Calculated properties

r²SCAN gives NaHSe (space group Ama2) a formation energy per atom of -0.7 eV/atom. When NaHSe (II, R-3m) is measured, the formation enthalpy is -116.3 kJ/mol, or -0.4018 eV/atom.

PET-MAD-S 1.6+D3(BJ) (machine-learned potential) predicts that PtS$_{2}$Cl$_{2}$ (space group C2/m) has a formation energy per atom of -0.6 eV/atom.

r²SCAN gives WTi5 (space group R32) a formation energy per atom of 0.1 eV/atom.

SCAN+rVV10 gives BeAg2PbSe4 (space group I-4) a formation energy per atom of -0.3 eV/atom.

r²SCAN predicts that potassium hexafluoroarsenate(V) (space group R$\bar{3}$) has a formation energy per atom of -2.6 eV/atom.

r²SCAN gives Pt$_{2}$SSe$_{2}$Te (space group P3m1) (remark: doubtful: it includes the strain energy of another functional's geometry) a formation energy per atom of -0.4 eV/atom.

LAK gives Ti3Pt3GeSi2 (space group Imm2) (remark: doubtful: it includes the strain energy of another functional's geometry) a formation energy per atom of -1.0 eV/atom.

PBEsol gives Ti2TaSn (space group Ama2) a formation energy per atom of -0.3 eV/atom.

TM predicts that Al3NPAs (space group P3m1) has a formation energy per atom of -0.4 eV/atom.

rSCAN gives SrCaSi (space group P4$_{2}$/mmc) (remark: doubtful: it includes the strain energy of another functional's geometry) a formation energy per atom of -0.5 eV/atom.

LAK predicts that Hg3SSeTe (space group Imm2) (remark: doubtful: it includes the strain energy of another functional's geometry) has a formation energy per atom of 0.0 eV/atom.

PBEsol predicts that CaCu$_{4}$Sn (space group F$\bar{4}$3m) has a formation energy per atom of -0.2 eV/atom.

PBEsol predicts that CuAuV$_{2}$O$_{6}$ (space group R3) (remark: doubtful: it relaxed to a cell whose proportions differ from the given one's by over 8%) has a formation energy per atom of -1.6 eV/atom.

r²SCAN predicts that LaCoGe3 (space group I4mm) has a formation energy per atom of -0.6 eV/atom.

HSE06 gives SrAuCuSi$_{2}$ (space group I$\bar{4}$m2) a formation energy per atom of -0.4 eV/atom.

SCAN+rVV10 predicts that ZrVRu$_{2}$ (space group P4/mmm) has a formation energy per atom of -0.5 eV/atom.

MACE-MPA-0 (machine-learned potential) predicts that Mo$_{3}$PtSe$_{8}$ (space group R$\bar{3}$) has a formation energy per atom of -0.3 eV/atom.

PBEsol predicts that KSrRhF$_{6}$ (space group P312) has a formation energy per atom of -2.6 eV/atom.

SevenNet-0 (machine-learned potential) gives InAl$_{2}$NSb$_{2}$ (space group Cm) a formation energy per atom of -0.2 eV/atom.

r2SCAN+D4 gives Cs4HCl2Br (space group P2/m) a formation energy per atom of -1.7 eV/atom.

LDA predicts that TaTi$_{2}$AlB (space group P4/mmm) has a formation energy per atom of -0.3 eV/atom.

LDA gives ScAlSn (space group I4/mmm) a formation energy per atom of -0.5 eV/atom.

PET-OMat-S+D3(BJ) (machine-learned potential) gives BeCd$_{2}$Te$_{3}$ (space group Cmc2$_{1}$) a formation energy per atom of -0.3 eV/atom.

LDA gives lanthanum mononitride (space group I$\bar{4}$3m) (remark: doubtful: it includes the strain energy of another functional's geometry) a formation energy per atom of -1.3 eV/atom. When LaN (Fm-3m) is measured, the formation enthalpy is -301.5 kJ/mol, or -1.562 eV/atom (298 K).